Simulation summary

Compound	Space group	Functional	DOS(E_F) [per eV per atom]
ScZr2AlC	P4/mmm	r²SCAN	0.43
LaRh2GeSb	P4/nmm	r²SCAN	0.55
Ba5Pt2Zn5	C2/m	r²SCAN	0.67
Mg2CoRhAs2	Ibam	r²SCAN	0.39
LaSc5Ir4	P4/mmm	r²SCAN	0.33
La6NiRu2	C2/m	r²SCAN	0.85
ErOsB2	Pnma	r²SCAN	0.35
CaYbZn4	Imm2	r²SCAN	0.63